Pd4Au3(112) [C2/m] | r2SCAN meta-GGA | WF 5.33 eV
La3SnN(210) [Pm-3m] | r2SCAN meta-GGA | WF 2.62 eV